| Compound | Case | Functional | Remark | Electron-impact total ionization cross section (TICS) at 100 eV [Å²] | Electron-impact total ionization cross section (TICS) at 200 eV [Å²] | Electron-impact total ionization cross section (TICS) at 500 eV [Å²] | Electron-impact total ionization cross section (TICS) at 1000 eV [Å²] |
|---|---|---|---|---|---|---|---|
| gaseous CuH(hfac) | name: (hexafluoroacetylacetonato)hydridocopper | binary-encounter-Bethe (BEB) theory on Hartree-Fock orbitals with an ωB97M-V threshold | not checked against measurements; Hartree-Fock's electronic state may differ from DFT's | 17.2 | 16.0 | 10.8 | 6.93 |
| gaseous IrO2F | name: fluorodioxoiridium | binary-encounter-Bethe (BEB) theory on Hartree-Fock orbitals with an ωB97M-V threshold | not checked against measurements; its ionization threshold is unsure; Hartree-Fock's electronic state may differ from DFT's | 7.63 | 6.81 | 4.41 | 2.78 |
| gaseous C2F3 | name: trifluorovinyl radical | binary-encounter-Bethe (BEB) theory on Hartree-Fock orbitals with an ωB97M-V threshold | not checked against measurements | 5.73 | 5.29 | 3.51 | 2.24 |
| gaseous GeH3(iBu) | name: isobutylgermane | binary-encounter-Bethe (BEB) theory on Hartree-Fock orbitals with an ωB97M-V threshold | not checked against measurements | 14.5 | 11.2 | 6.45 | 3.88 |